Simulation summary

crystal  symmetry  theory  Θ_D (elastic) [K]
Cd4TeSe3  P-43m  bond-order (force field)  181.7
Sn3PbSe2Te2  I4/mmm  SevenNet-l3i5 (machine-learned potential)  187.9
orthorhombic Ti₂N₂O  #36  GGA-PBE  427.1
hexagonal ordered TaAs₀.₅P₀.₅  #187  GGA-PBEsol  422.7
tetragonal PtAu  #123  PET-OMAD-S (machine-learned potential)  173.3
monoclinic ordered In₀.₇₅Ga₀.₂₅P  #6  GGA-PBEsol  316.8
monoclinic InGaScAlO₆  #8  MACE-MPA-0 (machine-learned potential)  532.5
monoclinic ordered In₀.₅Ga₀.₅AlO₃  #8  SevenNet-l3i5 (machine-learned potential)  535.0
rhombohedral ordered LiCl₀.₇₅Br₀.₂₅  #166  GGA-PBE  348.6
orthorhombic ordered InP₀.₆Sb₀.₄  #44  GGA-PBEsol  243.4
InGa4As5  Imm2  LDA  317.5
monoclinic ordered Sn₀.₇₅Si₀.₂₅O₂  #5  MACE-MPA-0 (machine-learned potential)  399.4